## amorphous Al–K–Si–O (24 at.% Al, 11.2 at.% K, 7.7 at.% Si and 57.1 at.% O)
r2SCAN with HSE06's shift results
remark: a learned potential made the glass
theoretical Tauc bandgap E$_{g}$: 5.44 eV
n at 633 nm: 1.532

## amorphous Ta–Ti–Hf–O (22.7 at.% Ta, 5 at.% Ti, 1.8 at.% Hf and 70.5 at.% O)
r2SCAN with HSE06's shift results
remark: a learned potential made the glass
theoretical Tauc bandgap E$_{g}$: 4.48 eV
n at 633 nm: 2.116

## amorphous Al56Zr17La16Ti11 oxide
r2SCAN with HSE06's shift results
remark: a learned potential made the glass
theoretical Tauc bandgap E$_{g}$: 4.50 eV
n at 633 nm: 1.931

## amorphous GeSiSbTe (atomic ratio Ge:Si:Sb:Te = 20:20:29:31)
r2SCAN with HSE06's shift results
remark: a learned potential made the glass; this method failed a lab check: Tauc gap, between like materials
theoretical Tauc bandgap E$_{g}$: 0.389 eV

## amorphous B–Si–Al–O (27.1 at.% B, 6.2 at.% Si, 5.4 at.% Al and 61.2 at.% O)
r2SCAN with HSE06's shift results
remark: a learned potential made the glass
theoretical Tauc bandgap E$_{g}$: 7.51 eV
n at 633 nm: 1.485

## amorphous Al–Hf–Nb–O (20.3 at.% Al, 12.7 at.% Hf, 3.3 at.% Nb and 63.8 at.% O)
r2SCAN with HSE06's shift results
remark: a learned potential made the glass
theoretical Tauc bandgap E$_{g}$: 4.24 eV
n at 633 nm: 1.906

## amorphous In–Sn–W–O (16.3 at.% In, 11.2 at.% Sn, 6.4 at.% W and 66.1 at.% O)
r2SCAN with HSE06's shift results
remark: a learned potential made the glass
theoretical Tauc bandgap E$_{g}$: 3.33 eV
n at 633 nm: 2.074

## amorphous Zr–Hf–Al–Si–O–N (22.7 at.% Zr, 5.7 at.% Hf, 4.3 at.% Al, 2.8 at.% Si, 56.2 at.% O and 8.4 at.% N)
r2SCAN with HSE06's shift results
remark: a learned potential made the glass
theoretical Tauc bandgap E$_{g}$: 4.06 eV
n at 633 nm: 2.160

## amorphous La–Sc–Hf–O–N (15.3 at.% La, 13.3 at.% Sc, 10.6 at.% Hf, 54.1 at.% O and 6.7 at.% N)
r2SCAN with HSE06's shift results
remark: a learned potential made the glass
theoretical Tauc bandgap E$_{g}$: 3.98 eV
n at 633 nm: 2.137

## amorphous Hf–Ta–Al–Si–O (17.7 at.% Hf, 8.2 at.% Ta, 4.6 at.% Al, 2.3 at.% Si and 67.3 at.% O)
r2SCAN with HSE06's shift results
remark: a learned potential made the glass
theoretical Tauc bandgap E$_{g}$: 5.07 eV
n at 633 nm: 2.018

## amorphous Hf–Al–Y–O (14.5 at.% Hf, 12.2 at.% Al, 10.4 at.% Y and 62.9 at.% O)
r2SCAN with HSE06's shift results
remark: a learned potential made the glass
theoretical Tauc bandgap E$_{g}$: 5.68 eV
n at 633 nm: 1.942

## amorphous Nb–W–La–Si–O (10.7 at.% Nb, 10.4 at.% W, 5.8 at.% La, 2 at.% Si and 71 at.% O)
r2SCAN with HSE06's shift results
remark: a learned potential made the glass
theoretical Tauc bandgap E$_{g}$: 4.19 eV

## amorphous Ga$_{3}$Ge$_{2}$Te$_{5}$
r2SCAN with HSE06's shift results
remark: a learned potential made the glass; this method failed a lab check: Tauc gap, between like materials
theoretical Tauc bandgap E$_{g}$: 0.706 eV

## amorphous Ge38Sb23Se39
r2SCAN with HSE06's shift results
remark: a learned potential made the glass; this method failed a lab check: Tauc gap, between like materials
theoretical Tauc bandgap E$_{g}$: 0.766 eV

## amorphous Si–B–Ba–O–N (23.3 at.% Si, 11.4 at.% B, 6.1 at.% Ba, 37.9 at.% O and 21.3 at.% N)
r2SCAN with HSE06's shift results
remark: a learned potential made the glass
theoretical Tauc bandgap E$_{g}$: 5.05 eV
n at 633 nm: 1.676

## amorphous Ge32Si17Se30S21
r2SCAN with HSE06's shift results
remark: a learned potential made the glass; this method failed a lab check: Tauc gap, between like materials
theoretical Tauc bandgap E$_{g}$: 1.13 eV

## amorphous La–Y–Ta–O (14.8 at.% La, 14.4 at.% Y, 7.7 at.% Ta and 63.1 at.% O)
r2SCAN with HSE06's shift results
remark: a learned potential made the glass
theoretical Tauc bandgap E$_{g}$: 5.08 eV
n at 633 nm: 2.053

## amorphous GeAsTe (atomic ratio Ge:As:Te = 40:22:38)
r2SCAN with HSE06's shift results
remark: a learned potential made the glass; this method failed a lab check: Tauc gap, between like materials
theoretical Tauc bandgap E$_{g}$: 0.501 eV

## amorphous W–Pb–Te–O (12.6 at.% W, 6.9 at.% Pb, 11.9 at.% Te and 68.6 at.% O)
r2SCAN with HSE06's shift results
remark: a learned potential made the glass
theoretical Tauc bandgap E$_{g}$: 3.75 eV
n at 633 nm: 2.096

## amorphous Zr–La–Ti–O (19.8 at.% Zr, 12 at.% La, 3.5 at.% Ti and 64.7 at.% O)
r2SCAN with HSE06's shift results
remark: a learned potential made the glass
theoretical Tauc bandgap E$_{g}$: 4.89 eV
n at 633 nm: 2.138

## amorphous Sn–Mg–O (26.5 at.% Sn, 10.3 at.% Mg and 63.2 at.% O)
r2SCAN with HSE06's shift results
remark: a learned potential made the glass
theoretical Tauc bandgap E$_{g}$: 2.68 eV
n at 633 nm: 1.968

## amorphous Si–Ca–B–O–N (30.4 at.% Si, 7.2 at.% Ca, 4.6 at.% B, 23.7 at.% O and 34.1 at.% N)
r2SCAN with HSE06's shift results
remark: a learned potential made the glass
theoretical Tauc bandgap E$_{g}$: 4.93 eV
n at 633 nm: 1.810

## amorphous Zr38Hf35Ti27 oxide
r2SCAN with HSE06's shift results
remark: a learned potential made the glass
theoretical Tauc bandgap E$_{g}$: 4.40 eV
n at 633 nm: 2.214

## amorphous GeSbTeSe (atomic ratio Ge:Sb:Te:Se = 16:27:43:14)
r2SCAN with HSE06's shift results
remark: a learned potential made the glass; this method failed a lab check: Tauc gap, between like materials
theoretical Tauc bandgap E$_{g}$: 0.676 eV

## amorphous Hf50La25Te25 oxide
r2SCAN with HSE06's shift results
remark: a learned potential made the glass
theoretical Tauc bandgap E$_{g}$: 4.01 eV
n at 633 nm: 2.060

## amorphous Y–Al–O (35.2 at.% Y, 4.8 at.% Al and 60 at.% O)
r2SCAN with HSE06's shift results
remark: a learned potential made the glass
theoretical Tauc bandgap E$_{g}$: 5.31 eV
n at 633 nm: 1.950

## amorphous Ge84Al16 oxide
r2SCAN with HSE06's shift results
remark: a learned potential made the glass
theoretical Tauc bandgap E$_{g}$: 4.58 eV
n at 633 nm: 1.643

## amorphous GeSiSe (atomic ratio Ge:Si:Se = 26:26:48)
r2SCAN with HSE06's shift results
remark: a learned potential made the glass; this method failed a lab check: Tauc gap, between like materials
theoretical Tauc bandgap E$_{g}$: 1.42 eV

## amorphous GeAsTeS (atomic ratio Ge:As:Te:S = 12:30:26:32)
r2SCAN with HSE06's shift results
remark: a learned potential made the glass; this method failed a lab check: Tauc gap, between like materials
theoretical Tauc bandgap E$_{g}$: 1.01 eV

## amorphous Si–P–Al–O (24.2 at.% Si, 5 at.% P, 4 at.% Al and 66.8 at.% O)
r2SCAN with HSE06's shift results
remark: a learned potential made the glass
theoretical Tauc bandgap E$_{g}$: 7.46 eV
n at 633 nm: 1.486

## amorphous GeAsTe (atomic ratio Ge:As:Te = 33:9:58)
r2SCAN with HSE06's shift results
remark: a learned potential made the glass; this method failed a lab check: Tauc gap, between like materials
theoretical Tauc bandgap E$_{g}$: 0.473 eV

## amorphous Zr–Hf–Ta–O (25.3 at.% Zr, 4.6 at.% Hf, 3 at.% Ta and 67.2 at.% O)
r2SCAN with HSE06's shift results
remark: a learned potential made the glass
theoretical Tauc bandgap E$_{g}$: 4.99 eV
n at 633 nm: 2.190